tetragonal AlP [P4$_2$/mnm], (0 0 1) face, 7.8 Å thin film by rSCAN -> E$_{vac}$ − E$_{CBM}$ 3.69 eV
rhombohedral La$_2$GeI$_2$ [R$\bar{3}$m], 2D sheet, 1-layer-thick film by LDA -> E$_{vac}$ − E$_{CBM}$ 4.74 eV
SrMg2As2 [P-3m1], (10-11) surface, 10.1 Å film by rSCAN -> E$_{vac}$ − E$_{CBM}$ 2.22 eV
monoclinic Mo$_3$W$_2$S$_6$Se$_4$ [Cm], 2D sheet, 2-layer by optB88-vdW -> E$_{vac}$ − E$_{CBM}$ 4.18 eV
monoclinic Al$_2$Te$_3$ [Cc], (0 1 0) face, 12.7 Å thin film by GGA-PBEsol -> E$_{vac}$ − E$_{CBM}$ 4.11 eV
In4GaNAs4 [I-4], (100) surface, 18.2 Å film by HSE03 -> E$_{vac}$ − E$_{CBM}$ 4.26 eV
Sn2Ge3Te5 [Cm], (010) surface, 4.3 Å film by GGA-PBEsol -> E$_{vac}$ − E$_{CBM}$ 3.99 eV
orthorhombic Hg$_4$CdS$_2$Se$_3$ [Imm2], (1 0 0) face, 4.3 Å thin film by LDA -> E$_{vac}$ − E$_{CBM}$ 4.43 eV
monoclinic Sn$_5$S$_6$Se$_4$ [C2/m], 2D sheet, 2-layer by r²SCAN+D3(BJ) -> E$_{vac}$ − E$_{CBM}$ 5.21 eV
Zn$_2$SrAs$_2$, thin film exposing the (100) face, film thickness ~8 Å, plane indexed on the ordered lattice by HSE (remark: doubtful: this k-mesh is coarse for a metal) -> E$_{vac}$ − E$_{CBM}$ 3.49 eV
orthorhombic WYN$_3$ [Cmcm], (0 0 1) face, 9.0 Å thin film by r²SCAN+rVV10+SOC -> E$_{vac}$ − E$_{CBM}$ 4.88 eV
MgAg2GeSe4 [I-4], (100) surface, 11.9 Å film by LDA -> E$_{vac}$ − E$_{CBM}$ 5.18 eV
ZnBr2 [I-42d], (110) surface, 8.2 Å film by r²SCAN -> E$_{vac}$ − E$_{CBM}$ 3.60 eV
Li2BaSiTe4 [I-42m], (100) surface, 11.2 Å film by LDA -> E$_{vac}$ − E$_{CBM}$ 4.40 eV
β-SrCN2 [R-3m], (11-20) surface, 5.9 Å film by N12-SX -> E$_{vac}$ − E$_{CBM}$ 1.28 eV
wolframite-type MgMoO4 [P2/c], (001) surface, 9.8 Å film by r²SCAN -> E$_{vac}$ − E$_{CBM}$ 4.85 eV
CsLiTlBi [R3m], (11-20) surface, 4.9 Å film by HSE12 -> E$_{vac}$ − E$_{CBM}$ 2.10 eV
orthorhombic Cd$_2$MgS$_3$ [Cmc2$_1$], (0 1 0) face, 10.6 Å thin film by HSE12s -> E$_{vac}$ − E$_{CBM}$ 3.77 eV
CeH2P2O6 [P-3m1, no. 164], ultrathin sheet, thickness 1 layer by TM -> E$_{vac}$ − E$_{CBM}$ 5.26 eV
Al4P2AsSb [P3m1], (11-20) surface, 6.0 Å film by HSE -> E$_{vac}$ − E$_{CBM}$ 4.29 eV
rhombohedral VLa$_2$MgO$_6$ [R$\bar{3}$], (11$\bar{2}$0) face, 8.3 Å thin film by HSE -> E$_{vac}$ − E$_{CBM}$ 2.88 eV
orthorhombic Ag$_2$GeO$_3$ [Cmc2$_1$], (1 0 0) face, 9.7 Å thin film by MS-PBEl -> E$_{vac}$ − E$_{CBM}$ 4.78 eV
trigonal ZnCdMg$_2$O$_4$ [P3m1], (11$\bar{2}$0) face, 5.0 Å thin film by HSE -> E$_{vac}$ − E$_{CBM}$ 3.26 eV
tetragonal SnS [P4/nmm], (0 0 1) face, 11.5 Å thin film by LDA -> E$_{vac}$ − E$_{CBM}$ 3.62 eV; vs measured: SnS (Pnma): electron affinity = 3.65 eV (single crystal, 300 K, XPS and IPES)
rhombohedral SrBaTe$_2$ [R3m], (11$\bar{2}$0) face, 9.4 Å thin film by PBEsol+D3(BJ) -> E$_{vac}$ − E$_{CBM}$ 1.93 eV
monoclinic SnGeSeTe [Pm], 2D sheet, 1-layer-thick film by rev-vdW-DF2 (remark: doubtful) -> E$_{vac}$ − E$_{CBM}$ 3.54 eV
monoclinic SnVHf$_2$S$_8$ [P2/m], 2D sheet, 2-layer by r²SCAN -> E$_{vac}$ − E$_{CBM}$ 6.30 eV
monoclinic V$_2$Ca$_2$O$_7$ [C2/m], (1 1 0) face, 16.7 Å thin film by PBEsol+U -> E$_{vac}$ − E$_{CBM}$ 2.97 eV
orthorhombic AlInN$_2$ [Pna2$_1$], (0 1 0) face, 10.0 Å thin film by HSE12s -> E$_{vac}$ − E$_{CBM}$ 3.71 eV
Li2SrAsH [Cmcm], (100) surface, 4.2 Å film by LDA -> E$_{vac}$ − E$_{CBM}$ 2.27 eV
trigonal LaLi$_2$NaP$_2$ [P$\bar{3}$m1], (11$\bar{2}$0) face, 8.6 Å thin film by GGA-PBEsol -> E$_{vac}$ − E$_{CBM}$ 2.58 eV
orthorhombic Lu$_2$Te$_3$ [Fddd], (0 0 1) face, 18.9 Å thin film by r²SCAN -> E$_{vac}$ − E$_{CBM}$ 4.01 eV